Simulation summary

## hexagonal ruthenium (P6₃/mmc, hexagonal), loosely packed step along the [1-100] direction on the (0001) facet, vicinal (11-28), 5.4 Å terraces, step height 1 ML, no reconstruction, avg. of 2 alternating steps
r²SCAN+rVV10 on rescaled PBEsol geometries results
remark: run without spin, though a magnetic state lies lower; such dipoles came out smaller than the few measured ones
step dipole per period along the edge (positive values lower the work function): 0.399 D

## cubic molybdenum (Im-3m, cubic), [0-11]-oriented step edge, as found on vicinal surfaces inclined toward (100), on the (211) face, non-reconstructed (12 5 5) vicinal slab, 1 ML step height, 15.3 Å terrace width
RPBE on rescaled PBEsol geometries results
remark: such dipoles came out smaller than the few measured ones
step dipole per period along the edge (positive values lower the work function): 0.152 D

## cubic nickel monoaluminide (Pm-3m, cubic), surface step running in the [011] direction on the (100) facet with aluminum termination, unreconstructed, one layer high, from the vicinal (2 -1 1) surface with terraces 4.0 Å wide, second lowest-energy edge termination in PBEsol at midway chemical potentials, whose least coordinated atom is Ni with 8 neighbours, with 1 fewer Al atom per period than the crystal and its terraces would have
r²SCAN+rVV10 on rescaled PBEsol geometries results
remark: such dipoles came out smaller than the few measured ones
step dipole per period along the edge (positive values lower the work function): -0.234 D